When tetragonal (P42/nmc) Hf0.5Zr0.5O2 with Ce on 12.5% of the cation sites (clamped to the polar phase's (001) plane at -2% biaxial strain, in its own lowest orientation, one quasi-random Hf14Zr14Ce4O64 cell) is calculated with DFT-r2SCAN (remark: not checked against measurements; the tetragonal cell is distorted, and is tetragonal only on average), the pseudocubic lattice parameter, shortest axis is 5.003 Å, the intermediate-length cell edge in the pseudocubic setting is 5.199 Å and the longest pseudocubic lattice parameter is 5.336 Å.

We ran r2SCAN+rVV10 on tetragonal P42/nmc ZrO₂ with Ti substituting 6.25% of the cations (Zr₃₀Ti₂O₆₄ SQS supercell, one configuration, matched to the polar phase's (111) plane at +1% biaxial strain, own lowest-energy orientation) (remark: not checked against measurements) and found that its pseudocubic lattice parameter, shortest axis is 5.069 Å, its intermediate-length cell edge in the pseudocubic setting is 5.083 Å and its longest pseudocubic lattice parameter is 5.233 Å.